Calculated properties

elementary step SiH(CH3)3* → SiH(CH3)2* + CH3* on Mo(110) at an F precoverage of 10.7 nm⁻², lateral cell area: 1.12 nm² by optB88-vdW//rev-vdW-DF2 (remark: the same calculation in rev-vdW-DF2 missed its lab check on clean surfaces' barriers; the layer rearranges into a higher form than its reference, and a lower one may exist; the layer has a lower arrangement that the search missed; only an estimate, as no saddle converged) → energy barrier for the surface reaction from the adsorbed initial state 1.59 eV
splitting of surface-bound SiH2I2 into adsorbed SiH2I and one iodine adatom on the silicon-terminated (111) face of CoSi2 precovered with 5.4 cobalt atoms per square nanometer, lateral cell area: 1.12 nm² by rev-vdW-DF2 (remark: this method missed its lab check on clean surfaces' barriers; an adsorbed state may be short-lived; it may split as it lands; the saddle has no imaginary mode on a rigid slab; the barrier may be too low, as DFT didn't follow the whole path; an earlier saddle may be higher) → energy barrier for the surface reaction from the adsorbed initial state 0.15 eV